At the r2SCAN+rVV10 level, a (010) slab of monoclinic FeBi$_2$HfO$_6$ (iron bismuth hafnium oxide) (P2$_1$/c, monoclinic) (9.0 Å slab) (remark: doubtful: it includes the strain energy of another functional's geometry) shows an E$_{surf}$ of 1.01 J m-2.
At the MACE-MPA-0 (machine-learned potential) level, a (100) slab of tetragonal SrIr$_2$Si$_2$ (strontium iridium silicide) (P4/nmm, tetragonal) (4.1 Å slab) shows an E$_{surf}$ of 1.26 J m-2.
At the r²SCAN level, a (110) slab of tetragonal La-Ta-Fe compound LaTa$_2$Fe$_3$ (P4/mmm, tetragonal) (4.3 Å slab) (remark: doubtful: the reference from which the result counts may be unsound) shows an E$_{surf}$ of 1.41 J m-2.
According to HSEsol+SOC, a (110) slab of half-Heusler ZrNiGe (F-43m, cubic) (10.3 Å slab) (remark: doubtful: it includes the strain energy of another functional's geometry) has an E$_{surf}$ of 2.48 J m-2.
At the MACE-MPA-0 (machine-learned potential) level, a (001) slab of monoclinic Cu$_2$HfS$_2$Se (C2/m, monoclinic) (13.3 Å slab) shows an E$_{surf}$ of 0.35 J m-2.
At the r2SCAN+D3(BJ)-ATM level, a (11-20) slab of rhombohedral FrOsF$_6$ (francium osmium fluoride) (R-3, rhombohedral) (4.0 Å slab) (remark: doubtful: it includes the strain energy of another functional's geometry) shows an E$_{surf}$ of 0.15 J m-2.
According to PET-OMat-S (machine-learned potential), a (110) slab of tetragonal Y-Sc-Rh compound Y$_5$Sc$_4$Rh$_4$ (I4/m, tetragonal) (8.3 Å slab) has an E$_{surf}$ of 0.99 J m-2.
At the HSE12 level, a (100) slab of tetragonal CdZn$_4$SSe$_4$ (I-4m2, tetragonal) (8.0 Å slab) (remark: doubtful: it includes the strain energy of another functional's geometry) shows an E$_{surf}$ of 0.36 J m-2.
According to r2SCAN+rVV10, a (11-20) slab of trigonal WMoCrC$_3$ (tungsten molybdenum chromium carbide) (P3m1, trigonal) (8.5 Å slab) has an E$_{surf}$ of 3.98 J m-2.
At the optB86b-vdW level, a (010) slab of monoclinic SnGe$_2$SeTe$_2$ (Cm, monoclinic) (8.4 Å slab) (remark: doubtful: it includes the strain energy of another functional's geometry) shows an E$_{surf}$ of 0.36 J m-2.
At the HSE06 level, a (110) slab of tetragonal Ti-Ta-Ru compound Ti$_3$TaRu$_2$ (P4/mmm, tetragonal) (6.5 Å slab) (remark: doubtful: it includes the strain energy of another functional's geometry) shows an E$_{surf}$ of 2.66 J m-2.
According to r2SCAN+D3(BJ)-ATM, a (100) slab of tetragonal Pd-Au compound Pd$_4$Au$_5$ (I4/mmm, tetragonal) (8.5 Å slab) has an E$_{surf}$ of 1.81 J m-2.
According to SOGGA, a (11-20) slab of hexagonal InSnSb (indium tin antimonide) (P6$_3$mc, hexagonal) (4.2 Å slab) (remark: doubtful: it includes the strain energy of another functional's geometry) has an E$_{surf}$ of 0.48 J m-2.
According to SevenNet-l3i5 (machine-learned potential), a (001) slab of orthorhombic Zr-Zn-In compound Zr$_6$Zn$_5$In (Immm, orthorhombic) (6.5 Å slab) has an E$_{surf}$ of 1.19 J m-2.
According to PET-OMat-S+D3(BJ) (machine-learned potential), a (001) slab of tetragonal chromium(II) bromide (P4$_2$/mnm, tetragonal) (5.6 Å slab) has an E$_{surf}$ of 0.55 J m-2.
At the rMS-RPBEl level, a (11-20) slab of rhombohedral Ni-Cu-Al compound Ni$_2$CuAl$_4$ (R-3m, rhombohedral) (8.1 Å slab) (remark: doubtful: it includes the strain energy of another functional's geometry) shows an E$_{surf}$ of 1.56 J m-2.